Task: estimate the LAK on r²SCAN geometries result for a Ga atom (neighbours O at 1.86, 1.87 and 1.90 Å; H at 1.61 Å; nearest metal Ga at 3.18 Å; 1.61 Å from the defect) at an O vacancy holding one H (charge +1; as H on metal; the missing O was bonded to 3 In and 1 Ga; nearest metals Ga at 1.9 Å, In at 2.3 Å, In at 2.6 Å, In at 2.7 Å and Ga at 3.6 Å) in amorphous InGaO_x (In/Ga = 1/1) (remark: such values missed their lab check; a learned potential made the glass).
Answer: ⁷¹Ga quadrupolar coupling constant C_Q 13.5 MHz and asymmetry η$_Q$ of the quadrupole coupling tensor 0.47

Q: What does LAK on r²SCAN geometries give for a Ga atom (bonded to 4 O; 3.66 Å from the defect) at an O vacancy (charge +2; the missing O was bonded to 2 Ga and 1 Zn; nearest metals Ga at 1.9 Å, Zn at 2.6 Å, Ga at 2.6 Å, Ga at 3.3 Å and Zn at 3.4 Å) in amorphous In-Ga-Zn oxide (In:Ga:Zn = 1:3:2) (remark: such values missed their lab check; a learned potential made the glass)?
A: The ⁷¹Ga quadrupolar coupling constant C_Q is -23.0 MHz.

Q: What does LAK on r²SCAN geometries give for a Ga atom (bonded to 4 O; 2.41 Å from the defect) at interstitial H (charge -1; as a hydroxyl; nearest metals Ga at 2.4 Å, Ga at 2.8 Å, Zn at 2.8 Å, In at 2.9 Å and In at 3.1 Å) in amorphous In-Ga-Zn oxide (In:Ga:Zn = 2:3:1) (remark: such values missed their lab check; a learned potential made the glass; it may ionize in a larger cell; metals trap two of the electrons, and in HSE06 such forms are almost never as stable as charge +1; includes a lasting rearrangement of the glass)?
A: The ⁷¹Ga quadrupolar coupling constant C_Q is 15.1 MHz.

Q: What does LAK on r²SCAN geometries give for a Ga atom (bonded to 4 O; 3.30 Å from the defect) at interstitial H (charge -1; as a hydroxyl; nearest metals In at 2.6 Å, In at 2.7 Å, In at 2.7 Å, In at 3.0 Å and In at 3.1 Å) in In-Ga-Zn oxide (amorphous, 4:1:1 metal atomic ratio) (remark: such values missed their lab check; a learned potential made the glass; it may ionize in a larger cell; metals trap two of the electrons, and in HSE06 such forms are almost never as stable as charge +1)?
A: The ⁷¹Ga quadrupolar coupling constant C_Q is 16.4 MHz.

Task: estimate the LAK on r²SCAN geometries result for a Ga atom (neighbours O at 1.81, 1.85 and 1.86 Å; H at 1.62 Å; nearest metal Ga at 2.95 Å; 1.62 Å from the defect) at an O vacancy holding two H (charge 0; as two H on metals; the missing O was bonded to 3 Ga and 1 Zn; nearest metals Ga at 1.7 Å, Ga at 2.0 Å, Ga at 2.4 Å, Zn at 2.7 Å and Ga at 3.5 Å) in In-Ga-Zn oxide (amorphous, 1:4:1 metal atomic ratio) (remark: such values missed their lab check; a learned potential made the glass).
Answer: ⁷¹Ga quadrupolar coupling constant C_Q -17.0 MHz and asymmetry η$_Q$ of the quadrupole coupling tensor 0.69

Task: estimate the LAK on r²SCAN geometries result for a Ga atom (bonded to 4 O at 1.80 to 1.88 Å) (the higher in coupling of 2 such) in amorphous GaZnO_x (Ga/Zn = 2/1) (defect-free, quenched sample 4) (remark: such values missed their lab check; a learned potential made the glass).
Answer: ⁷¹Ga quadrupolar coupling constant C_Q 11.9 MHz

Q: What does HSE06 on r²SCAN geometries give for a Ga atom (bonded to 4 O; 2.60 Å from the defect) at an O vacancy holding two H (charge 0; as two H on metals; the missing O was bonded to 3 Ga; nearest metals Ga at 1.9 Å, Ga at 2.2 Å, Ga at 2.6 Å, Ga at 2.7 Å and Ga at 2.9 Å) in amorphous Ga2O3 (remark: such values missed their lab check; a learned potential made the glass; the sign means little, as η is near 1)?
A: The ⁷¹Ga quadrupolar coupling constant C_Q is 32.1 MHz.

Q: What does r²SCAN give for a Ga atom (with a share of the trapped electrons; neighbours O at 1.90, 1.93 and 2.04 Å; nearest metal Ga at 2.51 Å; 2.11 Å from the defect) at an O vacancy holding one H (charge -1; as H on metal; the missing O was bonded to 3 Ga; nearest metals Ga at 1.6 Å, Ga at 2.1 Å, Ga at 2.2 Å, Zn at 3.2 Å and Ga at 3.6 Å) in amorphous GaZnO_x (Ga/Zn = 5/1) (remark: such values missed their lab check; a learned potential made the glass; metals trap two of the electrons)?
A: The ⁷¹Ga quadrupolar coupling constant C_Q is 33.4 MHz and the asymmetry η$_Q$ of the quadrupole coupling tensor is 0.23.

Task: estimate the LAK on r²SCAN geometries result for a Ga atom (bonded to 5 O; 3.49 Å from the defect) at an O vacancy holding one H (charge +1; as H on metal; the missing O was bonded to 2 In and 1 Ga; nearest metals Ga at 1.7 Å, In at 2.1 Å, In at 2.3 Å, Ga at 3.4 Å and Ga at 3.5 Å) in amorphous InGaO_x (In/Ga = 1/2) (remark: such values missed their lab check; a learned potential made the glass).
Answer: ⁷¹Ga quadrupolar coupling constant C_Q 24.8 MHz

Q: What does r²SCAN give for a Ga atom (bonded to 5 O; 3.66 Å from the defect) at an O vacancy (charge 0; the missing O was bonded to 3 Ga; nearest metals Ga at 1.5 Å, Ga at 1.5 Å, Ga at 3.4 Å, Ga at 3.7 Å and Ga at 3.7 Å) in amorphous InGaO_x (In/Ga = 1/5) (remark: such values missed their lab check; a learned potential made the glass; includes a lasting rearrangement of the glass; the sign means little, as η is near 1)?
A: The ⁷¹Ga quadrupolar coupling constant C_Q is 19.7 MHz and the asymmetry η$_Q$ of the quadrupole coupling tensor is 0.96.

Task: estimate the LAK on r²SCAN geometries result for a Ga atom (bonded to 4 O at 1.84 to 1.89 Å) in In-Ga-Zn oxide (amorphous, 1:3:6 metal atomic ratio) (defect-free, quenched sample 5) (remark: such values missed their lab check; a learned potential made the glass).
Answer: ⁷¹Ga quadrupolar coupling constant C_Q 20.9 MHz

Q: What does r²SCAN give for a Ga atom (bonded to 4 O; 3.43 Å from the defect) (the lower in coupling of 2 such) at interstitial H (charge -1; as a hydroxyl; nearest metals Ga at 2.3 Å, Zn at 2.6 Å, Zn at 2.7 Å, Ga at 2.7 Å and Ga at 3.4 Å) in amorphous GaZnO_x (Ga/Zn = 1/5) (remark: such values missed their lab check; a learned potential made the glass; metals trap two of the electrons, and in HSE06 such forms are almost never as stable as charge +1; the sign means little, as η is near 1)?
A: The ⁷¹Ga quadrupolar coupling constant C_Q is 11.2 MHz and the asymmetry η$_Q$ of the quadrupole coupling tensor is 1.

Q: What does HSE06 on r²SCAN geometries give for a Ga atom (bonded to 4 O; 2.90 Å from the defect) at an O vacancy holding one H (charge +1; as H on metal; the missing O was bonded to 4 In; nearest metals In at 2.2 Å, In at 2.4 Å, In at 2.6 Å, In at 2.7 Å and Ga at 2.9 Å) in amorphous InGaO_x (In/Ga = 3/1) (remark: such values missed their lab check; a learned potential made the glass)?
A: The ⁷¹Ga quadrupolar coupling constant C_Q is 22.1 MHz.

Task: estimate the LAK on r²SCAN geometries result for a Ga atom (bonded to 4 O; 3.52 Å from the defect) at interstitial H (charge -1; as H on metal; nearest metals Zn at 1.6 Å, Zn at 1.7 Å, Ga at 2.8 Å, Ga at 3.3 Å and Zn at 3.4 Å) in amorphous GaZnO_x (Ga/Zn = 1/1) (remark: such values missed their lab check; a learned potential made the glass; usually not the lowest form at this charge; includes a lasting rearrangement of the glass).
Answer: ⁷¹Ga quadrupolar coupling constant C_Q 19.5 MHz

Task: estimate the HSE06 on r²SCAN geometries result for a Ga atom (bonded to 4 O; 3.16 Å from the defect) at an O vacancy holding one H (charge +1; as H on metal; the missing O was bonded to 1 In and 2 Zn; nearest metals Zn at 1.9 Å, Zn at 1.9 Å, In at 2.8 Å, Ga at 3.2 Å and Ga at 3.4 Å) in amorphous In-Ga-Zn oxide (In:Ga:Zn = 1:1:2) (remark: such values missed their lab check; a learned potential made the glass).
Answer: ⁷¹Ga quadrupolar coupling constant C_Q 32.0 MHz

Q: What does r²SCAN give for a Ga atom (bonded to 5 O; 3.26 Å from the defect) at interstitial H (charge -1; as a hydroxyl; nearest metals Ga at 2.5 Å, Ga at 2.6 Å, Ga at 2.6 Å, In at 2.8 Å and In at 2.8 Å) in In-Ga-Zn oxide (amorphous, 3:2:1 metal atomic ratio) (remark: such values missed their lab check; a learned potential made the glass; it may ionize in a larger cell; metals trap two of the electrons, and in HSE06 such forms are almost never as stable as charge +1; includes a lasting rearrangement of the glass)?
A: The ⁷¹Ga quadrupolar coupling constant C_Q is -23.4 MHz and the asymmetry η$_Q$ of the quadrupole coupling tensor is 0.73.